Calculated properties

We ran MACE-MPA-0 (machine-learned potential) on MnAu6Zn (C2/m) and found that its E_f is -0.1 eV atom⁻¹.